Compound, Case, Theory, Remark, Result
the reaction CH2CHC* → CHCHC* + H* on Al/Cu-terminated θ-CuAl2(101), -, RPBE//rev-vdW-DF2, the surface itself rearranges, activation barrier from the adsorbed reactant 1.29 eV
"step CHCHCHC* → CHCHC* + CH* on the tetragonal polymorph of MoSi2, (110) facet, Mo/Si-terminated", -, r2SCAN+rVV10//rev-vdW-DF2, the same calculation in rev-vdW-DF2 missed its lab check, activation barrier from the adsorbed reactant 1.45 eV
reaction AlH3(N(CH3)3)* → AlH3* + N(CH3)3* on Al/Rh-terminated RhAl(110) precovered with 15.8 Rh per nm², 1.01 nm² cell, RPBE//rev-vdW-DF2, "an adsorbed state may be short-lived; it may split as it lands; only an estimate, as no saddle converged", activation barrier from the adsorbed reactant 2.01 eV
reaction AlH3(N(CH3)3)* → AlH2(N(CH3)3)* + H* on Al/Ni-terminated NiAl(110) precovered with 3.2 PF3 per nm², 0.94 nm² cell, RPBE//rev-vdW-DF2, -, "activation barrier from the adsorbed reactant 0.04 eV; energy of the transition state relative to the gas-phase reactant -0.66 eV; energy of the transition state less that on the clean surface, both relative to the gas 0.29 eV"
elementary step Ni(CH2CHCH2)(CH2CHCH)* + * → Ni(CH2CHCH2)* + CH2CHCH* on Al-terminated Ni2Al3(10-11), -, optB88-vdW//rev-vdW-DF2, "the same calculation in rev-vdW-DF2 missed its lab check; the saddle has no imaginary mode on a rigid slab; the barrier may be far too high, as the path may not begin at the reactant's lowest pose", activation barrier from the adsorbed reactant 0.38 eV
reaction Ti(N(CH3)2)Cl2* → Ti(N(CH3)2)Cl* + Cl* on Si/Ti-terminated Ti5Si3(0001), -, rev-vdW-DF2, this method missed its lab check; the program warned about an electronic state, activation barrier from the adsorbed reactant 0.41 eV
elementary step CH3CH2CH2CH2* → CH3CH2CH2CH* + H* on the Si-terminated (210) surface of HfSi (cell with b < c < a), -, rev-vdW-DF2, this method missed its lab check, activation barrier from the adsorbed reactant 0.76 eV
(CH3)2NNH2* to N(CH3)2* + NH2* conversion on an acac-precovered Mo(110) surface (2.3 acac per nm²), "1.75 nm² cell, acac: acetylacetonate", RPBE//rev-vdW-DF2, "the layer has a lower arrangement that the search missed; the reactant is unbound in this method, so this means little", activation barrier from the adsorbed reactant 0.46 eV